Simulation summary

r²SCAN+rVV10 gives NaLi2As (P-3m1) a total magnetic moment per atom of 0.0 μB per atom.